{"formula": "Fr2OsCl6", "sg": "Fm-3m", "xc": "r²SCAN + SOC", "Os orbital moment for magnetization along [1 −1 −1] [μB]": 0.003, "Cl orbital moment for magnetization along [1 −1 −1] [μB]": 0.011, "Os orbital moment for magnetization along [110] [μB]": 0.285, "Cl orbital moment for magnetization along [110] [μB]": 0.022}
{"formula": "Cs2HgI4", "sg": "P21/m, no. 11", "xc": "r²SCAN+rVV10", "mercury electric field gradient (Vzz) [×10²¹ V/m²]": -4.39, "EFG asymmetry (Hg)": 0.96, "abs(CQ) for Hg [MHz]": 41.1, "highest Hg NQR frequency [MHz]": 23.5}
{"formula": "La4IrPtI2", "sg": "P2/m, no. 10", "xc": "r²SCAN+rVV10", "iridium electric field gradient (Vzz) [×10²¹ V/m²]": -15.3, "EFG asymmetry (Ir)": 0.85, "abs(CQ) for Ir [MHz]": 303, "highest Ir NQR frequency [MHz]": 169}
{"formula": "H-LaBO3", "sg": "P21/m", "case": "interstitial O, in the growth that favours it most", "xc": "r²SCAN with HSE06 band edges", "remark": "further charges may be stable", "midgap formation energy [eV]": -0.15}
{"formula": "SbO2F", "sg": "Cc, no. 9", "case": "O_i defect, equilibrated with the crystal's decomposition phases", "xc": "r²SCAN with HSE06 band edges", "formation energy at the VBM for charge state +2 [eV]": -0.75, "formation energy at the VBM for charge state +1 [eV]": 1.23, "formation energy at the VBM for charge state -2 [eV]": 8.04}
{"formula": "Rb2CdNp3S8", "sg": "Cm, no. 8", "xc": "r²SCAN+rVV10", "calculated E_gap [eV]": 0.92}
{"formula": "AgCuHgSiSe4", "sg": "I-4, no. 82", "case": "Mn_Cu defect, growth conditions giving the lowest defect formation energy", "xc": "r²SCAN with HSE06 band edges", "remark": "further charges may be stable", "formation energy at the VBM for charge state +1 [eV]": -0.41}
{"formula": "SiC", "sg": "P63mc, no. 186", "case": "free carriers (electrons)", "xc": "r²SCAN + SOC", "Seebeck coefficient (1e+18 cm⁻³ doping, 600 K) [μV K⁻¹]": -586, "Seebeck coefficient (1e+19 cm⁻³ doping, 600 K) [μV K⁻¹]": -388, "Seebeck coefficient (1e+20 cm⁻³ doping, 600 K) [μV K⁻¹]": -201, "Seebeck coefficient (1e+21 cm⁻³ doping, 600 K) [μV K⁻¹]": -63}